[HSE06] rutile GeO2, Hg dopant on a Ge site, charge 0, spin 1, about D2h symmetry, nucleus: Ge with 6 O at 1.87 to 1.89 Å, 3.47 Å from the atom with the most spin, mean of 4 alike: germanium-73 quadrupole coupling constant (QCC) = 13.9 MHz, asymmetry parameter of the electric-field-gradient (EFG) tensor = 0.06, Voronoi spin population of the atom = -0.001 electrons, local s-channel spin population (PAW-sphere projection) = -0.001 electrons, l = 1 component of the spin population in the atom's PAW sphere = -0.001 electrons, d-orbital spin population in the atom's PAW sphere = 0.001 electrons